Calculated properties

Calculations on H out-diffusion at Al-terminated Al3Ta(110) (the most weakly bound atom of an adsorbed layer of 10.0 H atoms/nm² (7 per cell), with the others left on the surface, from its most stable site 2.15 to 5 Å deep to that up to 2.15 Å deep, no tunneling) with rev-vdW-DF2 + harmonic transition-state theory (remark: not checked against measurements; a lower route may have been missed) yield a log10 k (k in s⁻¹) at 200 °C of 3.1, a log10 k (k in s⁻¹) at 300 °C of 4.9 and a log10 k (k in s⁻¹) at 400 °C of 6.1.
With ωB97M-V//ωB97X-D3(BJ), we obtain for the gas-phase ion-pair formation e⁻ + RuCpMe(CO)2 → RuMe(CO)2⁺ + Cp⁻ + e⁻ (remark: not checked against measurements) a thermodynamic threshold (T = 0 K) of 9.54 eV.
Calculations on the Al(111)/w-Al0.67Sc0.33N(0001)/Al(111) capacitor in short circuit (8 cation planes thick, ordered alloy with zigzag chains of the rarer cation, fcc Al strained to fit the film, abrupt single-domain model, with 1/3 N removed for each outermost cation at its top interface, polarized away from the top interface) with PBEsol with a finer k-mesh on r2SCAN+rVV10 geometries (remark: the same calculation in HSE06 missed its lab check) yield an n-type Schottky barrier with polarisation pointing away from the interface of 0.54 eV, an electron SBH at the interface on the head side of the polarization vector of 0.85 eV, a Schottky barrier for holes Φ_Bp (P away from the contact) of 2.28 eV and an E_F − E_V at the interface that the polarisation points towards of 1.97 eV.
Calculations on an orthorhombic (Pca2_1) Hf0.5Zr0.5O2(111) ferroelectric capacitor with Ru(0001) electrodes at zero bias (6 cation planes thick, ordered alloy, hcp Ru strained to fit the film, abrupt single-domain model, polarization counted from cubic fluorite, with La in place of all the outermost cations and 1/2 O removed for each outermost cation at its top interface, polarized toward the top interface, at the interface that the polarization points toward) with r2SCAN+rVV10 (remark: not checked against measurements; the film reconstructed here) yield an O(film)–Ru(electrode) contacts per unit interface area of 6.6 per nm², a minimum distance between O in the film and Ru in the electrode of 2.06 Å, a mean interfacial bond length between film O and electrode Ru of 2.16 Å, a La(film)–Ru(electrode) contacts per unit interface area of 39.8 per nm², a minimum distance between La in the film and Ru in the electrode of 3.03 Å and a mean interfacial bond length between film La and electrode Ru of 3.69 Å.